1. monoclinic GaAl3B2AsP5 (space group Cm, #8): r2SCAN+rVV10 (remark: doubtful: it includes the strain energy of another functional's geometry) energy of mixing from GaAl3B2P6 and GaAl3B2As6 in the Cm structure -6.085 meV/atom